Simulation summary

revPBE gives the (010) surface of MnP-type PdGe (Pnma) (5.4 Å film) a density of states within about 0.4 eV of the Fermi level of 0.437 states/eV per atom.
r²SCAN predicts that NiSi (Pmmn, No. 59) has a density of states within about 0.4 eV of the Fermi level of 0.263 states/eV per atom.